Within r2SCAN+D3(BJ), a sheet of MoTeSe (space group C2/m) (1 layer) is found to have an electron affinity χ of 3.82 eV.